DFT results

Formula & Symmetry & Theory & Result \\
\hline
ordered Hf₁.₅Ti₁.₅Al & Pmmm, no. 47 & DFT-r2SCAN & hafnium 5d occupation number per atom 3.2; E_F-referenced center of mass of the occupied Hf 5d partial DOS -1.75 eV; titanium 3d occupation number per atom 2.9; E_F-referenced center of mass of the occupied Ti 3d partial DOS -1.28 eV; aluminum 3p occupation number per atom 2.5; E_F-referenced center of mass of the occupied Al 3p partial DOS -2.59 eV \\
Sr₅Ca₃Mn₇TiO₂₄ & Cm, no. 8 & r2SCAN+U & manganese 3d occupation number per atom 4.8; normalized first moment of the occupied Mn 3d projected density of states about the VBM -4.24 eV; titanium 3d occupation number per atom 2.0; normalized first moment of the occupied Ti 3d projected density of states about the VBM -3.50 eV; oxygen 2p occupation number per atom 5.1; normalized first moment of the occupied O 2p projected density of states about the VBM -2.45 eV \\
Ba₂In₂Sn₅ & P4/mmm, no. 123 & DFT-r2SCAN & barium 5p occupation number per atom 6.0; E_F-referenced center of mass of the occupied Ba 5p partial DOS -13.86 eV; indium 5s occupation number per atom 1.2; E_F-referenced center of mass of the occupied In 5s partial DOS -5.89 eV; indium 5p occupation number per atom 2.3; E_F-referenced center of mass of the occupied In 5p partial DOS -3.37 eV \\
CoAl2Br8 & C2/m & r2SCAN+U+rVV10 & cobalt 3d occupation number per atom 7.3; normalized first moment of the occupied Co 3d projected density of states about the VBM -3.42 eV; aluminum 3p occupation number per atom 1.6; bromine 4p occupation number per atom 5.4; normalized first moment of the occupied Br 4p projected density of states about the VBM -1.61 eV \\
V₃B₃C & Cmcm, no. 63 & DFT-r2SCAN & vanadium 3d occupation number per atom 3.9; E_F-referenced center of mass of the occupied V 3d partial DOS -3.17 eV; boron 2p occupation number per atom 2.6; carbon 2p occupation number per atom 3.3; E_F-referenced center of mass of the occupied C 2p partial DOS -4.54 eV \\
Sc₁₂Co₆Ge & Im-3, no. 204 & DFT-r2SCAN & germanium 4p occupation number per atom 3.6; E_F-referenced center of mass of the occupied Ge 4p partial DOS -2.37 eV \\
robinsonite (Pb₄Sb₆S₁₃) & - & r2SCAN+rVV10 & lead 6s occupation number per atom 1.9; normalized first moment of the occupied Pb 6s projected density of states about the VBM -6.95 eV; lead 6p occupation number per atom 1.5; antimony 5s occupation number per atom 1.8; normalized first moment of the occupied Sb 5s projected density of states about the VBM -8.27 eV; antimony 5p occupation number per atom 2.4 \\
Ti₄AuC₂ & Cmcm, no. 63 & DFT-r2SCAN & titanium 3d occupation number per atom 2.8; E_F-referenced center of mass of the occupied Ti 3d partial DOS -2.18 eV; gold 5d occupation number per atom 9.4; E_F-referenced center of mass of the occupied Au 5d partial DOS -5.60 eV; carbon 2p occupation number per atom 3.4; E_F-referenced center of mass of the occupied C 2p partial DOS -3.16 eV \\
RaGdAgSe₃ & Cmcm, no. 63 & r2SCAN+rVV10 & silver 4d occupation number per atom 9.8; normalized first moment of the occupied Ag 4d projected density of states about the VBM -3.87 eV; gadolinium 5d occupation number per atom 1.9; gadolinium 4f occupation number per atom 7.1; normalized first moment of the occupied Gd 4f projected density of states about the VBM -4.87 eV; selenium 4p occupation number per atom 5.0 \\
CaPbAc₂O₆ & P2₁/c, no. 14 & DFT-r2SCAN & lead 6s occupation number per atom 0.8; normalized first moment of the occupied Pb 6s projected density of states about the VBM -6.51 eV; lead 6p occupation number per atom 0.9; normalized first moment of the occupied Pb 6p projected density of states about the VBM -2.96 eV; actinium 6d occupation number per atom 1.1; normalized first moment of the occupied Ac 6d projected density of states about the VBM -1.91 eV \\
ErZn2 & Imma & DFT-r2SCAN & erbium 5d occupation number per atom 2.7; E_F-referenced center of mass of the occupied Er 5d partial DOS -2.02 eV; zinc 3d occupation number per atom 9.9; E_F-referenced center of mass of the occupied Zn 3d partial DOS -7.28 eV \\
Ti2PtGa & P4/mmm & DFT-r2SCAN & titanium 3d occupation number per atom 2.9; E_F-referenced center of mass of the occupied Ti 3d partial DOS -2.04 eV; platinum 5d occupation number per atom 8.9; E_F-referenced center of mass of the occupied Pt 5d partial DOS -4.18 eV; gallium 4s occupation number per atom 1.2; E_F-referenced center of mass of the occupied Ga 4s partial DOS -7.22 eV \\
NiPd₄Al₅ & P4/mmm, no. 123 & DFT-r2SCAN & nickel 3d occupation number per atom 9.0; E_F-referenced center of mass of the occupied Ni 3d partial DOS -2.21 eV; palladium 4d occupation number per atom 9.4; E_F-referenced center of mass of the occupied Pd 4d partial DOS -4.19 eV; aluminum 3p occupation number per atom 2.2; E_F-referenced center of mass of the occupied Al 3p partial DOS -4.39 eV \\
K3NaAm2O6 & C2/c & DFT-r2SCAN & potassium 3p occupation number per atom 5.9; normalized first moment of the occupied K 3p projected density of states about the VBM -13.93 eV; americium 6d occupation number per atom 1.4; normalized first moment of the occupied Am 6d projected density of states about the VBM -3.65 eV; americium 5f occupation number per atom 5.9; normalized first moment of the occupied Am 5f projected density of states about the VBM -1.46 eV \\
Au₂SbTe₂ & P-3m1, no. 164 & r2SCAN+rVV10 & tellurium 5s occupation number per atom 1.9; E_F-referenced center of mass of the occupied Te 5s partial DOS -11.30 eV; tellurium 5p occupation number per atom 4.3; E_F-referenced center of mass of the occupied Te 5p partial DOS -2.87 eV \\
KSr2Ta3O10 & P4/mmm & DFT-r2SCAN & potassium 3p occupation number per atom 6.0; normalized first moment of the occupied K 3p projected density of states about the VBM -11.67 eV; tantalum 5d occupation number per atom 2.4; normalized first moment of the occupied Ta 5d projected density of states about the VBM -3.44 eV; oxygen 2p occupation number per atom 5.0; normalized first moment of the occupied O 2p projected density of states about the VBM -2.09 eV \\
VCrGaN & P-3m1, no. 164 & DFT-r2SCAN & vanadium 3d occupation number per atom 3.8; E_F-referenced center of mass of the occupied V 3d partial DOS -2.56 eV; chromium 3d occupation number per atom 4.8; E_F-referenced center of mass of the occupied Cr 3d partial DOS -2.62 eV; gallium 4s occupation number per atom 1.1; E_F-referenced center of mass of the occupied Ga 4s partial DOS -6.84 eV \\
Au2In3Sn & R3m & DFT-r2SCAN & gold 5d occupation number per atom 9.5; E_F-referenced center of mass of the occupied Au 5d partial DOS -5.40 eV; indium 5s occupation number per atom 1.3; E_F-referenced center of mass of the occupied In 5s partial DOS -5.51 eV; indium 5p occupation number per atom 2.0; E_F-referenced center of mass of the occupied In 5p partial DOS -3.76 eV \\
Ce₈TaS₁₇ & C2/m, no. 12 & DFT-r2SCAN & cerium 5d occupation number per atom 2.0; cerium 4f occupation number per atom 1.0; E_F-referenced center of mass of the occupied Ce 4f partial DOS -1.09 eV; tantalum 5d occupation number per atom 3.5; sulfur 3p occupation number per atom 4.5; E_F-referenced center of mass of the occupied S 3p partial DOS -2.65 eV \\
Pd₂AgGa₈ & C2/m, no. 12 & DFT-r2SCAN & palladium 4d occupation number per atom 9.2; E_F-referenced center of mass of the occupied Pd 4d partial DOS -3.98 eV; silver 4d occupation number per atom 9.7; E_F-referenced center of mass of the occupied Ag 4d partial DOS -5.21 eV; gallium 4s occupation number per atom 1.2; E_F-referenced center of mass of the occupied Ga 4s partial DOS -6.11 eV \\
Cu₉Se₈ & P1, no. 1 & DFT-r2SCAN & copper 3d occupation number per atom 9.6; E_F-referenced center of mass of the occupied Cu 3d partial DOS -2.57 eV; selenium 4p occupation number per atom 4.8; E_F-referenced center of mass of the occupied Se 4p partial DOS -3.37 eV \\
YZrIn₂ & Cmmm, no. 65 & DFT-r2SCAN & indium 5p occupation number per atom 2.2; E_F-referenced center of mass of the occupied In 5p partial DOS -2.46 eV \\
MgAl₂TeO₆ & C2/c, no. 15 & DFT-r2SCAN & oxygen 2p occupation number per atom 5.2; normalized first moment of the occupied O 2p projected density of states about the VBM -3.08 eV \\
Ni₂AlSi₃ & C222₁, no. 20 & DFT-r2SCAN & nickel 3d occupation number per atom 8.9; E_F-referenced center of mass of the occupied Ni 3d partial DOS -3.28 eV; aluminum 3p occupation number per atom 2.2; E_F-referenced center of mass of the occupied Al 3p partial DOS -5.16 eV; silicon 3p occupation number per atom 2.8; E_F-referenced center of mass of the occupied Si 3p partial DOS -4.69 eV \\